Simulation summary

DFT (PBEsol) run on orthorhombic NiSi (nickel silicide) (space group Pnma), randomly distributed Zr_Si substitutional defects, 6.2 defects per 100 lattice sites, i.e. 12% of the Si sublattice (remark: many defects may have changed form on relaxing; a cell changed shape, which a film might not allow) finished: typical d_NN(Zr–Zr) = 3.23 Å, typical nearest-neighbor distance from Zr to Si = 2.82 Å, typical nearest-neighbor distance from Zr to Ni = 2.52 Å, typical d_NN(Si–Si) = 2.65 Å, typical nearest-neighbor distance from Si to Ni = 2.26 Å, typical d_NN(Ni–Ni) = 2.54 Å